compound & symmetry & method & lowest optical-branch frequency at the BZ center (negative for an imaginary mode) [cm⁻¹] \\
\hline
YGdCuO₄ & Cmcm, No. 63 & MACE-MPA-0 (machine-learned potential) & -133.2 \\
ordered GdSe₀.₅S₀.₅ & R3̄m, No. 166 & SevenNet-l3i5 (machine-learned potential) & 89.54 \\
cesium trichlorogermanate & R3m, No. 160 & DFT-PBEsol & 43.09 \\
Sc2InBi3 & P-6m2 & PET-OMat-S (machine-learned potential) & 46.46 \\